Computed values

When S at the O position (SO) in wurtzite ZnO (P63mc, no. 186) (charge +1, spin 1/2, about C1 symmetry, nucleus: Zn with 3 O at 1.95 to 1.96 Å and 1 S at 2.27 Å, 2.27 Å from the atom with the most spin) is calculated with HSE06 (remark: this charge is never the stable one; not fully relaxed; probably depends on the cell's size; sensitive to the k-mesh), the quadrupole coupling eQVzz/h of ⁶⁷Zn is 15.4 MHz, the field-gradient asymmetry η is 0.34, the net spin on the atom (in its Voronoi cell) is 0.004 electrons, the net s spin on the atom (in its PAW sphere) is -0.003 electrons, the net p spin on the atom (in its PAW sphere) is -0.002 electrons and the net d spin on the atom (in its PAW sphere) is 0.009 electrons.